1. CrS₂(110) slab in I-42d, No. 122, 9.0 Å thick film: LDA work function 5.41 eV
2. PdTe2 in P-3m1, (11-20) surface, 4.0 Å film: PBEsol mean distance to the nearest neighbour 2.564 Å, distance between the film's outermost nuclei 1.779 Å, shortest distance between two atoms 2.564 Å
3. SnSi₅Ge₅C in Pm, No. 6, indium-on-silicon substitution (site 1 of 5), 1 of 10 replaced: PET-OMAD-S (machine-learned potential) substitution energy -0.61 eV
4. HfC(11-20) slab in P6₃mc, No. 186, 9.4 Å thick film: PBE (remark: doubtful: it includes the strain energy of another functional's geometry) surface energy 1.87 J/m² [experiment: HfC (phase not stated): mean surface energy = 2.13 J/m² (1723 K, multiphase equilibrium)]
5. BaPd₂SbBi in Pmm2, No. 25, gold-on-palladium substitution (site 1 of 4), Au doping level: 12.5%: PBEsol density of states within about 0.4 eV of the Fermi level 0.475 states/eV per atom
6. HfTiGe₂Si₂(100) slab in C2, No. 5, 8.8 Å thick film: RPBE work function 3.81 eV
7. CrTaO₄ in I4₁md, No. 109: HSE06 net moment 0.50 μB per atom
8. ordered GaTe₀.₅S₀.₅, nanosheet: vdW-DF-cx electron affinity 4.01 eV